Within r2SCAN+rVV10 shifted to the HSE06 gap, PdGeTeS2 in C2/m is found to have a principal refractive index at 589 nm (5° from a) of 3.13, a refractive index nb at 589 nm of 4.00 and an index of refraction at 589 nm almost perpendicular to the ab-plane of 4.05.

LiMn2SbO6 in R3 was studied in r2SCAN+U shifted to the HSE06 gap, where its real part of the refractive index at 589 nm with the electric field perpendicular to c equals 3.49 and its refractive index nc at 589 nm equals 3.15.

Within r2SCAN+U shifted to the HSE06 gap, MoLaBa2O6 in C2/m is found to have a principal refractive index at 589 nm (26° from a) of 2.24, a principal refractive index at 589 nm (19° from b) of 2.26 and a principal index of refraction at λ = 589 nm with vibration direction 54° from c of 2.32.

Within r2SCAN shifted to the HSE06 gap, CuPbCa2F8 in P-1 is found to have a principal refractive index at 589 nm (41° from b) of 1.56, a principal index of refraction at λ = 589 nm with vibration direction 39° from c of 1.59 and a principal refractive index at 589 nm (49° from b) of 1.60.

Within r2SCAN+U shifted to the HSE06 gap, BaV3O8 in P21/m is found to have a principal refractive index at 589 nm (5° from a) of 2.16, a refractive index nb at 589 nm of 2.23 and an index of refraction at 589 nm almost perpendicular to the ab-plane of 2.30.

Zn2In2S5 in R3m was studied in r2SCAN+rVV10 shifted to the HSE06 gap, where its real part of the refractive index at 589 nm with the electric field perpendicular to c equals 2.76 and its refractive index nc at 589 nm equals 3.00.

Zr2CeN4 in R-3m was studied in r2SCAN shifted to the HSE06 gap, where its real part of the refractive index at 589 nm with the electric field perpendicular to c equals 3.30 and its refractive index nc at 589 nm equals 3.14.

Within r2SCAN shifted to the HSE06 gap, TiZr2Pb3O9 in Cm is found to have a principal refractive index at 589 nm (20° from a) of 2.35, a principal index of refraction at λ = 589 nm with vibration direction 20° from c of 2.42 and a refractive index nb at 589 nm of 2.44.

K2Ca2BiP in P4mm was studied in r2SCAN+rVV10 shifted to the HSE06 gap, where its real part of the refractive index at 589 nm with the electric field perpendicular to c equals 2.94 and its refractive index nc at 589 nm equals 3.07.

AlSrTlF6 in Imma was studied in r2SCAN shifted to the HSE06 gap, where its n (E ∥ a, λ = 589 nm) equals 1.57, its refractive index nb at 589 nm equals 1.56 and its refractive index nc at 589 nm equals 1.57.

Within r2SCAN shifted to the HSE06 gap+SOC, Cu2BiLaO2Se2 in P4mm is found to have a real part of the refractive index at 589 nm with the electric field perpendicular to c of 3.55 and a refractive index nc at 589 nm of 3.28.

Cr2S3 in R-3c was studied in r2SCAN shifted to the HSE06 gap, where its real part of the refractive index at 589 nm with the electric field perpendicular to c equals 4.16 and its refractive index nc at 589 nm equals 4.72.

Rb2Hg2PdBr8 in C2/m was studied in r2SCAN+rVV10 shifted to the HSE06 gap, where its principal index of refraction at λ = 589 nm with vibration direction 16° from c equals 1.93, its refractive index nb at 589 nm equals 2.02 and its principal refractive index at 589 nm (35° from a) equals 2.27.

Co5CrO12 in P-1 was studied in r2SCAN+U+rVV10 shifted to the HSE06 gap, where its refractive index at 589 nm normal to the ab plane equals 2.48, its principal refractive index at 589 nm (59° from a) equals 3.26 and its principal refractive index at 589 nm (30° from b) equals 3.31.

KYMgCl6 in P-31c was studied in r2SCAN+rVV10 shifted to the HSE06 gap, where its real part of the refractive index at 589 nm with the electric field perpendicular to c equals 1.68 and its refractive index nc at 589 nm equals 1.66.

Within r2SCAN shifted to the HSE06 gap, CdPdF6 in R-3 is found to have a real part of the refractive index at 589 nm with the electric field perpendicular to c of 1.80 and a refractive index nc at 589 nm of 1.83.

K2CdCl3F in Immm was studied in r2SCAN+rVV10 shifted to the HSE06 gap, where its n (E ∥ a, λ = 589 nm) equals 1.60, its refractive index nb at 589 nm equals 1.66 and its refractive index nc at 589 nm equals 1.66.

Within r2SCAN+rVV10 shifted to the HSE06 gap, ordered Mg0.5Hg0.5Se in I-42d is found to have a real part of the refractive index at 589 nm with the electric field perpendicular to c of 2.83 and a refractive index nc at 589 nm of 2.79.

Within r2SCAN+rVV10 shifted to the HSE06 gap, NaLaSeS in R3m is found to have a real part of the refractive index at 589 nm with the electric field perpendicular to c of 2.47 and a refractive index nc at 589 nm of 2.33.

Within r2SCAN+U+rVV10 shifted to the HSE06 gap, NaTlMnBr6 in P312 is found to have a real part of the refractive index at 589 nm with the electric field perpendicular to c of 2.55 and a refractive index nc at 589 nm of 2.33.

Within r2SCAN shifted to the HSE06 gap, TiAg8Se6 in Pmn2_1 is found to have a n (E ∥ a, λ = 589 nm) of 3.99, a refractive index nb at 589 nm of 4.09 and a refractive index nc at 589 nm of 4.24.

Within r2SCAN+rVV10 shifted to the HSE06 gap, BiKGeS3 in P2_1/m is found to have a principal refractive index at 589 nm (33° from a) of 2.73, a principal index of refraction at λ = 589 nm with vibration direction 50° from c of 2.97 and a refractive index nb at 589 nm of 4.07.

Experiment gives GeS (Pnma) a refractive index of 3.5 (single crystal, 298 K, zero-frequency limit, electronic part only) and a refractive index of 3.267 (at 589 nm). GeS in R3m was studied in r2SCAN+rVV10 shifted to the HSE06 gap, where its real part of the refractive index at 589 nm with the electric field perpendicular to c equals 5.12 and its refractive index nc at 589 nm equals 4.27.

Within r2SCAN+rVV10 shifted to the HSE06 gap, Na2CsI3 in Immm is found to have a n (E ∥ a, λ = 589 nm) of 1.80, a refractive index nb at 589 nm of 1.81 and a refractive index nc at 589 nm of 1.81.